Calculations on Y<sub>2</sub>MnS<sub>4</sub> (space group Fd-3m, #227) with DFT-LDA yield a volume of 22.5 Å³ per atom. Calculations on Mg2Cd2ZnS5 (space group R3m) with MACE-MPA-0 (machine-learned potential) yield a shear modulus (Hill average) of 25.17 GPa, a Young's modulus (Hill average) of 67.61 GPa, an elastic constant C11 of 105.6 GPa, an elastic constant C12 of 63.10 GPa, an elastic constant C13 of 46.41 GPa and an elastic constant C33 of 123.7 GPa. With DFT (PBEsol), we obtain for GaScO<sub>3</sub> (space group R3m, #160) (in the GaAlO<sub>3</sub> lattice) a static dielectric constant of 14.4. With GW (G0W0 from PBE), we obtain for calcium bromide chloride (space group Cmmm, #65) a computed band gap of 7.72 eV.